Calculated properties

According to DFT-PBEsol, monoclinic KAuCl2 [C2/m] has a lowest q = 0 optical phonon frequency ν_opt (minus sign if imaginary) of 79.29 cm^-1, an average electronic part of the relative permittivity of 2.430 and a directionally averaged long-wavelength refractive index of 1.559.